r²SCAN on r²SCAN+rVV10 geometries run on adsorbate-free Mo (110) facet, surface Mo atom (bonded to 10 Mo, and to O and C of the adsorbate; level with the adsorbate-free surface's top heavy atom; one of 4 alike) beside the adsorbed product of the step Ru(dmbd)(CO)3 → Ru(dmbd)(CO)2* + CO* (dmbd = 2,3-dimethylbutadiene), coverage 0.89 per nm² (remark: the product may have lower forms) finished: Mo Bader charge (ground state) = 0.33 e, Bader charge on core-ionised Mo, counting the hole's positive charge = -0.13 e, initial-state Mo 3d5/2 CLS range over like atoms (max − min) = 0.13 eV